At the r²SCAN+rVV10//rev-vdW-DF2 level, the sublimation Al2(C8H18As)2(Et)4(s) → Al2(C8H18As)2(Et)4(g) (C8H18As has SMILES CC(C)(C)[As-]C(C)(C)C) (molecular solid in P2/c, primitive cell of 2 formula units, assumed to pack like the corresponding indium compound) (remark: the same calculation in rev-vdW-DF2 missed its lab check on differences between like compounds) shows a magnitude of the static lattice energy (vibrations neglected) of 159.0 kJ mol⁻¹ and a ΔH_sub(298 K) estimated as ΔE_static − 2RT of 154.0 kJ mol⁻¹.
According to optB88-vdW//rev-vdW-DF2, the deposition of solid Co from one Co(CH₂CHCH₂)(CO)₃(g) and 3 H₂O₂(g), releasing 3 CO₂(g), 3 CO(g) and 11/2 H₂(g) (remark: this method missed its lab check, putting depositions too far uphill) has a ΔE_rxn (electronic) of -5.41 eV, a reaction free energy at 200 °C with each gas at 1 bar of -10.99 eV, a reaction free energy at 300 °C with each gas at 1 bar of -11.91 eV and a reaction free energy at 400 °C with each gas at 1 bar of -12.83 eV.
At the ωB97M-V/SMD//B3LYP-D4 level, the attack of aqueous HF on SiH(GeH₃)(OH)–H (molecular model of SiGe) with Si–H bond rupture (associative pathway, 3 additional explicit waters, etchant concentration 1 mol/L) (remark: this method missed its lab check) shows a free energy of the pre-reaction complex with respect to the isolated reactants at 25 °C of 22.9 kJ mol⁻¹, a ΔG(separated reactants → intermediate adduct) at 25 °C of 55.2 kJ mol⁻¹, a G(TS2) − G(separated reactants) for the Si–H bond-breaking and H-transfer step at 25 °C of 68.1 kJ mol⁻¹ and a ΔGPC relative to isolated reactants (T = 25 °C) of -73.1 kJ mol⁻¹.
At the G₀W₀@r²SCAN + r²SCAN relaxation energies level, interstitial Cl in cubic La2O3 in Ia-3 (remark: a lower state may be missing; r2SCAN misplaces the host's 4f levels; the host's gap may be too narrow; the guest may have taken a host atom's site; not converged with the cell's size; not checked against measurements) shows a transition level (+/−) above Ev of 1.26 eV.
At the HSE06 level, a nearest-neighbor C_O–Ta_Hf pair in ordered Hf₀.₅Zr₀.₅O₂ in Pc (polar orthorhombic phase, Hf and Zr in alternate (001) planes, charge 0, spin 1/2, on the O site with 2 Hf and 1 Zr at a mean 2.11 Å, about C1 symmetry, nucleus: Ta with 1 C at 1.97 Å and 6 O at 2.04 to 2.26 Å, part of the defect, 1.97 Å from the atom with the most spin) (remark: this charge is never the stable one) shows a Voronoi spin population of the atom of 0.069 electrons, a s-orbital spin population in the atom's PAW sphere of -0.002 electrons, a d-projected spin magnetization within the atom's PAW sphere of 0.067 electrons and a f-orbital spin population in the atom's PAW sphere of 0.007 electrons.
According to DD-r²SCAN, C on O's site next to Hf on Si's site in alpha-quartz SiO2 in P3221 (in its lowest form at each charge) (remark: depends on the cell's size; the pair may not be bound; its two charges lie on unlike sites or axes; not checked against measurements) has a donor level (+/0) above Ev of 4.53 eV, a pressure coefficient of ε(+1/0) − EV of 113 meV/GPa and a pressure coefficient of the (+1/0) transition level relative to the conduction band, as depth below the CBM of 16 meV/GPa.
At the DD-r²SCAN level, interstitial Ni in monoclinic HfO2 in P21/c (net spin 0 μB at charge 0 and 1 μB at charge -1) (remark: a lower electronic state was found; one charge is never the lowest (negative U); from an extrapolated curve; such barriers missed their lab check, and real ones can be far lower) shows a classical electron trapping barrier from configuration-coordinate potential energy curves, defect charge 0 before capture of 0.02 eV and a non-radiative electron-capture barrier by Marcus theory, starting from charge state 0 of 0.03 eV.
According to PBEsol on HSE06 geometries, interstitial H (charge +1; 4.8 Å into the amorphous SiO2 from the interface; nearest its centre are H at 0.0 Å, O at 1.0 Å and O at 1.4 Å) in a stack of SiO₂/Si(001) under 1.5% biaxial compressive strain (remark: atoms' shifts narrowly missed their lab check; one small model of the interface) has an initial-state Si 2p binding energy shift due to the defect, for a single atom 2.5 Å from the defect centre of 1.11 eV, an initial-state O 1s binding energy shift due to the defect, for a single atom 2.7 Å from the defect centre of 1.08 eV, an initial-state O 1s binding energy shift due to the defect, for a single atom 2.8 Å from the defect centre of 0.96 eV, an initial-state O 1s binding energy shift due to the defect, for a single atom 3.1 Å from the defect centre of 0.79 eV, an initial-state Si 2p binding energy shift due to the defect, for a single atom 3.1 Å from the defect centre of 0.83 eV and an initial-state O 1s binding energy shift due to the defect, for a single atom 3.2 Å from the defect centre of 1.01 eV.
According to r²SCAN+rVV10, a shorted capacitor of wurtzite GaN (0001) between V(110) electrodes (8 cation planes thick, bcc V strained to fit the film, single domain, at the interface that the polarization points toward) (remark: not checked against measurements; an interface reacted; the film reconstructed here) has a surface density of contacts between the film's N and the electrode's V of 21.4 per nm², a minimum distance between N in the film and V in the electrode of 1.87 Å, an average length of interfacial contacts between N atoms of the film and V atoms of the electrode of 1.95 Å, a surface density of contacts between the film's Ga and the electrode's V of 35.7 per nm², a minimum distance between Ga in the film and V in the electrode of 2.54 Å and an average length of interfacial contacts between Ga atoms of the film and V atoms of the electrode of 2.87 Å.
At the r2SCAN level, an O atom (bonded to 3 In and 1 Zn at 1.98 to 2.24 Å) in a-InGaZnO (In:Ga:Zn = 2:1:2) (defect-free, melt-quenched sample 6) (remark: such values missed their lab check; a learned potential made the glass) shows a ¹⁷O quadrupole coupling constant (C_Q) of 1.39 MHz and an asymmetry parameter η of the electric field gradient tensor of 0.80.
According to r²SCAN+rVV10, the reaction Al(NMe2)* + 2 F* → Al vacancy + AlF2(NMe2)(g) at a top Al atom (originally bonded to 6 F) on α-AlF3(01-12) at its sixfold site (1.92 nm² cell) (remark: not checked against measurements) has an etch product desorption energy of 5.54 eV.
According to HSE06, a nearest-neighbor Ti_Zr–Vac_O pair in monoclinic zirconium oxide in P2₁/c (charge +1, spin 1/2, on the O site with 3 Zr at a mean 2.09 Å, about C1 symmetry, nucleus: Zr with 6 O at 2.00 to 2.25 Å, 3.59 Å from the atom with the most spin) (remark: hardly checked against measurements for such a metal; the isotropic part lacks core polarization) has an anisotropic component (A∥ − A_iso)/2 of the ⁹¹Zr hyperfine tensor of -0.90 MHz.
According to r²SCAN+rVV10//rev-vdW-DF2, SiH₃ adsorbed on Si-terminated CoSi₂(111) with 3.4 EtCp groups per nm² adsorbed beforehand (periodic surface cell of 1.49 square nanometres) (remark: the same calculation in rev-vdW-DF2 missed its lab check on clean surfaces; the surface itself rearranges; the layer has a lower arrangement that the search missed; the clean surface's cell may differ in width) has an E_ads − E_ads(clean surface), positive if weaker of 0.57 eV.
According to HSE06, Ga on In's site beside a vacancy of Se in free-standing monolayer InSe (remark: such values missed their lab check) has a double donor level (2+/+) above Ev of 0.21 eV, a double donor level (2+/+) below Ec of 2.06 eV, an ε(+2/+1) vs. vacuum of -6.23 eV, a donor level (+/0) above Ev of 0.49 eV, a donor level (+/0) below Ec of 1.78 eV and an ε(+1/0) vs. vacuum of -5.95 eV.
At the PBEsol level, polar orthorhombic (Pca21) Hf₀.₅Zr₀.₅O₂ (ε = -1% (biaxial), (011) film, Hf₁₆Zr₁₆O₆₄ SQS supercell, uniform P reversal along the tetragonal-mediated path) (remark: the same calculation in r2SCAN+rVV10 missed its lab check; real films switch at far lower fields) shows a homogeneous-switching coercive field from the path's steepest slope, forward of 13.8 MV/cm and an intrinsic coercive field from the maximum slope of the switching path, backward of 13.7 MV/cm.
At the RPBE level, 5-atom zinc cluster on the (111) surface of iridium (no reaction with the surface) (remark: the same calculation in r2SCAN+rVV10 missed its lab check) shows an E(heaped or upright) − E(flat-lying) of 0.40 eV.
At the HISS level, Os on Cd's site in zinc-blende CdTe in F-43m (net spin 2 μB at charge 0 and 3 μB at charge -1) (remark: the spin is unsure; a lower electronic state was found; such values missed their lab check) shows a vertical photoluminescence energy for electron capture at charge 0 of 0.17 eV, an E_abs for electron photoemission to the conduction band from q = -1 (vertical) of 0.63 eV, an Eem^vert (h⁺ capture, initial q = -1) of 1.22 eV and an E_abs for hole photoemission to the valence band from q = 0 (vertical) of 1.68 eV.
According to r2SCAN, an ordered alloy with Be on 1 of 16 Cu sites in Cu in Fm-3m (neutral Cu15Be cell of symmetry Im-3m, in tension along [110], other stresses relaxed) has a volumetric strain at a tensile strain of 1% of 0.3 %, a volumetric strain at a tensile strain of 2.5% of 0.7 %, a volumetric strain at a tensile strain of 5% of 1.1 %, a volumetric strain at a tensile strain of 6.2% of 1.2 %, a volumetric strain at a tensile strain of 7.5% of 1.3 % and a volumetric strain at a tensile strain of 10% of 0.9 %.
At the RPBE level, diffusion of the F interstitial or interstitialcy along the Σ5 (310)[001] symmetric tilt grain boundary in rock-salt TiN (remark: not checked against measurements; may depend on the cell's width) shows a diffusion barrier along [1-30] of 2.36 eV, a migration barrier along the easiest direction, referenced to bulk of 1.04 eV and a migration barrier in the easiest direction minus the bulk's, plus the segregation energy of -4.01 eV.
At the PBEsol on r²SCAN geometries level, Zn_Ru substitutional defect in amorphous Ru₅₀Ta₅₀ (average over sites) (remark: not checked against measurements; a learned potential made the glass; only 2 sites gave a value) shows an energy of substitution with Zn and Ru chemical potentials taken from the bulk elements of 0.14 eV.
At the HSE06 on r²SCAN geometries level, an O atom (bonded to 1 Ga and 3 Zn at 1.86 to 2.04 Å) in amorphous gallium zinc oxide with an atomic Ga:Zn ratio of 1:1 (defect-free, melt-quenched sample 8) (remark: such values missed their lab check; a learned potential made the glass) shows a ¹⁷O quadrupole coupling constant (C_Q) of -2.97 MHz.
At the TASK on r²SCAN geometries level, wurtzite CdSe (P6₃mc) with an Cl-for-Se substitution of 6.25%, 1.1×10²¹ per cm³ (neutral dopants in a periodic supercell, lattice constants fixed at the undoped r2SCAN+rVV10 values, without SOC) (remark: the same calculation in HSE06 missed its lab check) shows a shift of the absorption onset to higher energy on filling the rigid bands of the undoped host with as many electrons of 1.403 eV, a Drude effective mass of the dopant-free host with as many conduction electrons, modelled with rigid bands of 0.474 m_e and an unscreened plasma energy of the undoped host in the rigid-band approximation at the same electron concentration of 1.79 eV.
According to RPBE//rev-vdW-DF2, the reaction (CH3)2NNH2* → N(CH3)2* + NH2* on Rh(111) precovered with 3.0 PF3 per nm² (1.01 nm² cell) (remark: the layer rearranges into a higher form than its reference, and a lower one may exist; any barrier to entering the layer is left out) has a transition-state energy referenced to the vapour-phase reactant of 0.40 eV.
According to r2SCAN, an O atom (bonded to 4 Zn; 2.91 Å from the defect) at interstitial H (charge +1; as a hydroxyl; nearest metals Zn at 2.3 Å, Zn at 2.3 Å, Zn at 2.6 Å, Zn at 2.6 Å and Zn at 2.7 Å) in amorphous indium zinc oxide with an atomic In:Zn ratio of 1:5 (remark: not checked against measurements; a learned potential made the glass; without the cell's charged background, about 0.2 eV higher per unit of positive charge; with the core hole its sign may differ) has an initial-state contribution to the O 1s binding energy shift from the average over O atoms in the defect-free film of 0.18 eV and an initial-state oxygen 1s core-electron binding energy minus that of the same atom without the defect of 0.00 eV.
According to HSE06 at r²SCAN's lattice, a nearest-neighbor P_Si–Vac_Zr pair in zircon (ZrSiO₄) (charge -1, C1 symmetry, local vibrational mode: the 2nd highest of 3 found about its light atoms, mainly a stretch of Si-O, in a phonon gap) (remark: its lab check passed, but had no case like this) has a harmonic frequency ω of 777 cm^-1.
According to r²SCAN+rVV10, the reaction CoCp(CO)2 → Co(C5H5)(CO)* + CO* (dissociative adsorption) on bare Ag(111) surface (1.15 nm² simulation cell) has a ΔZPE‡ (transition state minus adsorbed state) of -0.09 eV, a zero-point energy correction to the transition-state energy relative to the separated reactants of -0.09 eV, a ZPE contribution to the adsorption energy of the precursor state before reaction of 0.00 eV and a ZPE contribution to the overall reaction energy, from the separated reactants to the product of -0.09 eV.
At the transition-state theory with Eckart tunneling on PW6B95-D3(BJ)//ωB97X-D3(BJ) level, the ligand-exchange reaction SiH₂(CH₃)₂ + SiH₄ → SiH₃CH₃ + SiH₃CH₃ in the gas phase (remark: not checked against measurements) shows a log10 of the high-pressure-limit rate constant (cm³ molecule⁻¹ s⁻¹) at 100 °C of -52.7, a log10 of the high-pressure-limit rate constant (cm³ molecule⁻¹ s⁻¹) at 200 °C of -44.4, a log10 of the high-pressure-limit rate constant (cm³ molecule⁻¹ s⁻¹) at 300 °C of -38.9 and a log10 of the high-pressure-limit rate constant (cm³ molecule⁻¹ s⁻¹) at 400 °C of -35.1.
At the RPBE on r²SCAN geometries level, Y impurity in titanium diboride in P6/mmm (Δμi ≤ 0 and vacancy E_f ≥ 0 as the only bounds on the rich limits, no limits from other compounds) (remark: the same calculation in r2SCAN missed its lab check; may not be converged with the cell's size; this route is in doubt) shows an equilibrium activation energy Q for diffusion via Ti vacancies in the Ti-rich limit, measured from its lowest-energy site of 10.59 eV and an activation energy for Ti-vacancy-mediated diffusion at equilibrium under B-rich conditions, referenced to the most stable site of 7.48 eV.
At the ωB97M-V/SMD//B3LYP-D4 level, the second transition state in the aqueous cleavage of the Si-O bond of Si(OH)F2-OH by water (helped by H3PO4) (3 further explicit waters, etchant at 1 mol/L, associative path; at this point: H transfer) shows a WBI of the Si–O bond to the leaving group of 0.68, an IAO partial charge of the central Si of 1.98 e and a q_IAO(leaving O) of -0.88 e.
According to LDA, antipolar orthorhombic (Pbca) ZrO2 with S on 3.12% of the anion sites (Zr₃₂O₆₂S₂ supercell, cell shape and volume relaxed to zero stress) (remark: not checked against measurements) has an E − E_Pca2_1 of -20.5 meV per formula unit.
According to r²SCAN+rVV10, one N atom on free-standing monolayer h-BN with a six-atom hole (one ring) whose 6 rim atoms each carry one H (at the transition state for passing through) (remark: changing places with one of the sheet's atoms may be far easier) has a highest harmonic vibrational frequency of the guest (sheet fixed) of 236 cm^-1, a harmonic frequency of the adsorbate's 2nd highest mode (frozen substrate) of 215 cm^-1 and a harmonic vibrational frequency of the guest, 3rd highest, sheet atoms fixed, negative = imaginary of -167 cm^-1.
According to PBEsol, Ag randomly substituted for Ni in nickel monosilicide in Pnma (concentration 6% on the nickel sublattice, 3.1 per 100 sites overall) has a typical Ag–Ag nearest-neighbor distance of 4.18 Å, a typical distance d(Ag–Ni) to the closest Ni atom of 2.68 Å, a typical distance d(Ag–Si) to the closest Si atom of 2.41 Å, a typical Ni–Ni nearest-neighbor distance of 2.64 Å, a typical distance d(Ni–Si) to the closest Si atom of 2.27 Å and a typical Si–Si nearest-neighbor distance of 2.64 Å.